DFT results

| crystal | functional | result |
|---|---|---|
| CHC(C)NH2 adsorbed on Co(0001) | rev-vdW-DF2 | d(C_ads–Co_surf), shortest 1.85 Å; d(C–C) in the adsorbate 1.44 Å; C–H bond length in the adsorbate 1.11 Å; C–N bond length in the adsorbate 1.36 Å; N–H bond length in the adsorbate 1.02 Å |
| CH2CHCC adsorbed on the Al/Co termination of CoAl(110) | rev-vdW-DF2 | d(C_ads–Co_surf), shortest 1.82 Å; d(C_ads–Al_surf), shortest 2.22 Å; d(H_ads–Co_surf), shortest 1.70 Å; d_max(C-C) within the adsorbate 1.43 Å; d_max(C-H) within the adsorbate 1.19 Å |